Calculated properties

With DFT-r2SCAN, we obtain for Mn diffusion along the Σ11 [1-10] symmetric tilt boundary with a (332) boundary plane in fcc Cu (remark: this method missed its lab check; may depend on the cell's width) a barrier to manganese migration by an interstitial or interstitialcy mechanism along [11-3] of 1.52 eV.